sodium tantalum nitride (NaTaN₂) (I-42d, tetragonal)
functional: r2SCAN
G: 38 GPa
elastic modulus: 97 GPa

lithium hafnium nitride (LiHf₂N₃) (Cmcm, orthorhombic), neutral N vacancy (V_N)
functional: r2SCAN
vacancy-induced Δμ_tot: 0.00 μ_B

bismuth indium sulfide (Bi₂InS₄) (Pbam, orthorhombic)
functional: r2SCAN+rVV10
calculated Eg: 0.00 eV

(010)-oriented silver dimolybdate surface (P-1, triclinic)
functional: r2SCAN
valence band maximum below the vacuum level: 7.25 eV

hafnium titanium nitride (Hf₂TiN₂) (R-3m, rhombohedral)
functional: r2SCAN
formation enthalpy: -1.57 eV/atom

Cd4Se3S (P-43m)
functional: r2SCAN+rVV10
calculated density: 5.42 g/cm3
energy above the lowest-energy combination of other phases: 5 meV atom⁻¹
cohesive energy of the solid: 2.80 eV/atom

magnesium cadmium zinc sulfide (MgCdZn₂S₄) (I-42m, tetragonal)
functional: r2SCAN+rVV10
average volume per atom: 21.4 Å^3/atom

potassium sodium chloride (K₂NaCl₃) (P-3m1, trigonal)
functional: TDDFT on the F centre (PBE0, in an embedded cluster)
average TD-DFT excitation energy of the F-center absorption band: 2.59 eV
TDDFT transition energy of the lowest F-center sub-band: 2.46 eV
F-band splitting from TDDFT: 0.19 eV